First-principles data

formula, space group, theory, result
NiMn2Ti3(PO4)6, R3, r2SCAN+U, elastic modulus c11 225 GPa; elastic modulus c12 94.2 GPa; elastic modulus c13 86.2 GPa; elastic modulus c33 204 GPa; elastic modulus c44 53.6 GPa; elastic modulus c14 -3.0 GPa
InZn5Ca2, "Cmcm, No. 63", r2SCAN meta-GGA, elastic modulus c11 99.2 GPa; elastic modulus c12 24.6 GPa; elastic modulus c13 40.9 GPa; elastic modulus c22 103 GPa; elastic modulus c23 34.0 GPa; elastic modulus c33 100 GPa
Th2NaK3O6, "C2/c, No. 15", r2SCAN meta-GGA, elastic modulus c44 24.2 GPa; elastic modulus c55 23.4 GPa; elastic modulus c66 35.0 GPa; elastic modulus c15 -2.7 GPa; elastic modulus c25 4.6 GPa; elastic modulus c35 1.3 GPa
Ca3BCNCl2, Pnma, r2SCAN meta-GGA, elastic modulus c11 82.4 GPa; elastic modulus c12 29.5 GPa; elastic modulus c13 45.9 GPa; elastic modulus c22 115 GPa; elastic modulus c23 31.7 GPa; elastic modulus c33 134 GPa